* gaseous 4-CF3C6H4NH2⁺, doublet, cation of: 4-(trifluoromethyl)aniline: ωB97X-D3(BJ) zero-point vibrational energy 3.367 eV
* gaseous Al(allyl)2⁺, singlet, cation of: bis(allyl)aluminium: ωB97X-D3(BJ) zero-point vibrational energy 3.840 eV
* gaseous ZrCp(NH2)3⁺, doublet, cation of: triamido(cyclopentadienyl)zirconium: ωB97X-D3(BJ) zero-point vibrational energy 4.326 eV
* gaseous AlMe(PH3), name: methyl(phosphine)aluminium: ωB97X-D3(BJ) zero-point vibrational energy 1.635 eV
* gaseous Ir(Me-amd)(CO)⁺, doublet, cation of: carbonyl(N,N'-dimethylacetamidinato)iridium: ωB97X-D3(BJ) zero-point vibrational energy 3.849 eV
* gaseous La(iPrCp)⁻, doublet, anion of: (isopropylcyclopentadienyl)lanthanum: ωB97X-D3(BJ) zero-point vibrational energy 4.566 eV
* gaseous InBrI⁺, singlet, cation of: bromoiodoindium: ωB97X-D3(BJ) zero-point vibrational energy 0.044 eV
* gaseous WClBr2⁻, quintet, anion of: dibromochlorotungsten: ωB97X-D3(BJ) zero-point vibrational energy 0.060 eV
* gaseous WCl5(NHMe2)⁺, singlet, cation of: pentachloro(dimethylamine)tungsten: ωB97X-D3(BJ) zero-point vibrational energy 2.870 eV
* gaseous Ca(OH), name: hydroxocalcium: ωB97X-D3(BJ) zero-point vibrational energy 0.335 eV
* gaseous Hf(OH)4, name: tetrahydroxohafnium: ωB97X-D3(BJ) zero-point vibrational energy 1.313 eV
* gaseous IrI(CO)3, name: tricarbonyliodoiridium: ωB97X-D3(BJ) zero-point vibrational energy 0.716 eV, lowest harmonic vibrational frequency 40 cm-1, highest normal-mode frequency (harmonic) 2268 cm-1
* gaseous RuFCl2⁻, quintet, anion of: dichlorofluororuthenium: ωB97X-D3(BJ) zero-point vibrational energy 0.083 eV
* gaseous Hf(NHMe)(OMe)3⁺, doublet, cation of: trimethoxo(methylamido)hafnium: ωB97X-D3(BJ) zero-point vibrational energy 4.843 eV
* gaseous Mo(MeCp)(CO)(NO)⁻, doublet, anion of: carbonyl(methylcyclopentadienyl)(nitrosyl)molybdenum: ωB97X-D3(BJ) zero-point vibrational energy 3.468 eV
* gaseous SbF3, name: antimony trifluoride: ωB97X-D3(BJ) zero-point vibrational energy 0.163 eV